Computed values

r²SCAN with semicore states gives an O atom (bonded to 2 In and 1 Zn at 1.95 to 2.13 Å) in melt-quenched amorphous InGaZnO₄ (quench rate 270 K/ps) (quenched structure 5, no defects) (remark: such values missed their lab check; a learned potential made the glass) a quadrupole coupling C_Q of ¹⁷O of 5.27 MHz. r²SCAN-D4/SMD//B3LYP-D4 predicts that the aqueous cleavage of the Ge-S bond of GeH2(OH)-SGeH3 (a cluster model of GeS2) by HCl (3 further explicit waters, etchant at 1 mol/L, its parts already together, direct path with no adduct) (remark: this method missed its lab check) has a Gibbs energy of the reactant complex relative to the separated reactants (25 °C) of 13.0 kJ/mol, a Gibbs energy of the transition state relative to the separated reactants (Ge-Cl forms, Ge-S breaks and H transfer, 25 °C) of 56.7 kJ/mol and a Gibbs energy of the product complex relative to the separated reactants (25 °C) of 30.3 kJ/mol. RPBE//r²SCAN+rVV10 predicts that the reaction OH(surface) + HCl(g) → Cl(surface) + H2O(g) on α-cristobalite SiO₂(101) with 4.9 single silanols per nm², after replacing 2.5 OH per nm² by Cl (in-plane supercell area: 1.63 nm2) (remark: not checked against measurements) has a mean reaction energy (from zero up to this coverage) of 0.14 eV and a mean reaction energy (from 1.2 per nm² up to this coverage) of 0.14 eV. PBE0-D3(BJ) gives the gas-phase reaction CH3NCH2 → CH2NCH2 + H (remark: not checked against measurements) a reaction enthalpy at 298 K of 349.1 kJ/mol and a reaction entropy at 298 K and 1 bar of 111 J/(mol K). PBE0-D3(BJ) predicts that the gas-phase reaction SnH3(iBu) → SnH2 + isobutane (remark: not checked against measurements) has an activation enthalpy at 298 K (one step) of 215.1 kJ/mol and an activation entropy at 298 K and 1 bar (one step) of 3 J/(mol K). ωB97M-V//ωB97X-D3(BJ) gives gaseous B(CF3)3 (name: tris(trifluoromethyl)borane) a change in the anion's energy on relaxing from the neutral's geometry of -0.48 eV. PBEsol on HSE06 geometries gives a missing oxygen atom (v(O)) in monoclinic ordered Hf₀.₅Zr₀.₅O₂ (Pc, No. 7) (polar orthorhombic phase, Hf and Zr in alternate (001) planes, charge -1, spin 1/2, on the O site with 2 Hf and 2 Zr at a mean 2.19 Å, about C1 symmetry, nucleus: Hf with 6 O at 2.04 to 2.23 Å, 3.39 Å from the atom with the most spin) a net spin on the atom (in its Voronoi cell) of 0.085 electrons. transition-state theory on r²SCAN+rVV10 (no better than guessing on published processes) gives the initial uptake of Mo(CO)6 after the inhibitor hexafluoroacetylacetone (enol) (100 Pa; a full layer wherever it stays) on bare W(110) versus amorphous Si3N4 with 4.3 NH2 and 4.3 NH per nm² (precursor at 10 Pa) (remark: this method missed its lab check on sticking probabilities; first steps on ideal surfaces, not a film's selectivity; one patch of a glass that a learned potential made; the slab has a lower form; this approach missed its lab check on selectivity; uptake on W(110) is rough) a log10 of the uptake rate on W(110) over that on Si3N4 (150 °C) of 15.5. DFT (r2SCAN) gives sulfur at the oxygen position (S(O)) in bixbyite indium oxide (neutral charge state) an on-site force constant of S (softest direction) of 9.0 eV/Å², an on-site force constant of S (intermediate direction) of 10.9 eV/Å² and an on-site force constant of S (stiffest direction) of 23.0 eV/Å². a collision-limit estimate on ωB97M-V//PBE0-D3(BJ) with Lindemann falloff gives the gas-phase reaction CH3NNH → CH3 + NHN (remark: not checked against measurements) a log10 of an upper bound on the rate constant in s⁻¹ (300 °C, in 100 Pa of N2) of -5.7. LAK ΔSCF on r²SCAN geometries predicts that a Zn atom (with a share of the trapped electrons; neighbours O at 1.89, 1.98 and 2.04 Å; nearest metal Ga at 2.38 Å; 3.44 Å from the defect) at an O vacancy holding one H (charge -1; as H on metal; the missing O was bonded to 1 In, 2 Ga and 1 Zn; nearest metals Zn at 1.8 Å, In at 2.2 Å, Ga at 2.4 Å, Ga at 3.1 Å and Zn at 3.4 Å) in a-InGaZnO (In:Ga:Zn = 1:2:1) (remark: not checked against measurements; a learned potential made the glass; it may ionize in a larger cell; metals trap two of the electrons, and in HSE06 such forms are almost never as stable as charge +1; without the cell's charged background, about 0.2 eV higher per unit of positive charge) has a core-level Zn 2p binding-energy shift (relative to its element's mean in the defect-free film) of -0.61 eV. r²SCAN ΔSCF on HSE06 geometries predicts that a Si atom (bonded to 5 O at 1.65 to 1.84 Å; 1.8 Å from the defect's centre; 2.3 Å into the amorphous SiO2 from the interface) at an O dangling bond (backed by one Si) (charge -1; 2.6 Å into the amorphous SiO2 from the interface) in a stack of SiO₂/Si(001) (model 2) (remark: atoms' shifts narrowly missed their lab check; one small model of the interface; the frozen core made Si's shifts 12% too large in test molecules; includes this model's interface dipole) has a core-level Si 2p binding-energy shift (relative to the mean line inside the Si without the defect) of 2.77 eV.